DFT results

[MACE-MPA-0 (machine-learned potential)] Cu2MgGeS2Se2 (C2): ΔHf = -0.55 eV/atom
[r2SCAN+rVV10] GeBi2Te4 (R-3m), +2% biaxial strain in the (10-10) plane, other dimensions held: electron band mass = 0.13 m_e
[r2SCAN+rVV10] rhombohedral Fe6C3N2 (R-3m, #166), pressurized to 6 GPa: electronic density of states near the Fermi level (within about 0.4 eV) = 0.735 states/eV per atom
[RPA@r2SCAN] MgGeTe2 (P4/mmm): ΔHf = -0.50 eV/atom
[TASK] monoclinic InSe (C2/m, #12), under biaxial strain of -1.5% in the (100) plane: electron band mass = 0.27 m_e; vs measured: unstrained InSe (phase not stated): electron mass 0.143 m_e
[DFT-LDA] orthorhombic PtMg2O4 (Cmmm, #65): calculated lowest direct band-gap energy E_dir = 1.814 eV
[PET-OMat-S (machine-learned potential)] tetragonal VPb2O4 (I4/mmm, #139): frequency of the lowest Γ-point optical mode (negative values denote imaginary frequencies) = -75.16 cm⁻¹
[GW (G₀W₀@r2SCAN)] Ca2CdPBi (Cmc21): calculated energy gap = 1.08 eV
[SevenNet-0 (machine-learned potential)] K2MnFeC6N6 (Fm-3m): frequency of the lowest Γ-point optical mode (negative values denote imaginary frequencies) = -45.62 cm⁻¹
[HSE06 hybrid DFT] rhombohedral Zn3Hg3CdTe7 (R3m, #160), under biaxial strain of -1.2% in the (0001) plane: calculated energy gap = 0.75 eV
[GGA-PBEsol] BaGe3O4 (P-62c), +2.4% biaxial strain in the (10-10) plane: V/N = 17.0 Å³ per atom
[MACE-MPA-0 (machine-learned potential)] cubic TiPtNiRu (F-43m, #216): elastic constant C11 = 166.3 GPa, elastic constant C12 = 246.3 GPa, elastic constant C44 = 47.16 GPa
[GFN1-xTB (tight binding)] orthorhombic Si5C (Fmmm, #69): V/N = 19.3 Å³ per atom
[SevenNet-0 (machine-learned potential)] tetragonal Au3BaSi (P4/nmm, #129) (remark: without LO-TO splitting): highest optical phonon frequency at Γ = 253 cm⁻¹
[GGA-PBEsol] orthorhombic In4Te3 (Pnnm, #58), under biaxial strain of -3% in the (100) plane: E_strained − E_unstrained = 13.43 meV/atom, mean in-plane stress (negative in compression) = -2.361 GPa
[r2SCAN-L] rhombohedral PdNa2I6 (R-3, #148): electron band mass = 1.68 m_e